Simulation summary

| Compound | Symmetry | System | Method | net magnetic moment μ [Bohr magnetons per atom] | experiment |
|---|---|---|---|---|---|
| CrMnO4 | #65 | uniaxial [001] strain of +2.4%, laterally clamped | GGA-PBE | 0.2 | unstrained Mn0.5Cr0.5O2 (alloy, orthorhombically distorted rutile, CaCl2 type, Pnnm): saturation moment per atom = 0.107 μB |